Simulation summary

Within rVV10, ordered ZrSe0.5Te1.5 (P3m1) (-1.2% uniaxial strain along [1-100]) is found to have a near-Fermi-level density of states (DOS, window half-width ≈ 0.4 eV) of 0.430 states/eV per atom, a strain energy per atom of 0.917 meV/atom and a longitudinal stress in uniaxial tension (+) or compression (−) of -0.820 GPa.

ordered Ta0.5Nb0.5N (Imm2) was studied in rev-vdW-DF2, where its near-Fermi-level density of states (DOS, window half-width ≈ 0.4 eV) equals 0.091 states/eV per atom.

NbWS2Se2 (Pm) (+1.5% uniaxial strain along [010], other dimensions held) was studied in DFT-LDA, where its near-Fermi-level density of states (DOS, window half-width ≈ 0.4 eV) equals 0.381 states/eV per atom.

BaLaAuSi3 (Amm2) was studied in DFT-LDA, where its near-Fermi-level density of states (DOS, window half-width ≈ 0.4 eV) equals 0.517 states/eV per atom.